LDA on r2SCAN+rVV10 geometries predicts that the TaN/o-Hf0.5Zr0.5O2/TaN stack in short circuit ((001)-oriented Pca2_1 film, Ta-terminated (111) electrodes) (cation-ordered alloy, 8 cation planes thick, rocksalt TaN coherently strained to the film, sharp interfaces, no domain walls, P with respect to cubic fluorite, oxygen excess of 1/2 per outermost cation at the upper interface, P toward that interface) (remark: not checked against measurements; an electrode reconstructed; an electrode reconstructed in the reference capacitor; includes any change in the interface's reconstruction) has an energy change from the stoichiometric interface (relative to O2 at 0 K, uncorrected) of -4.97 eV per O added.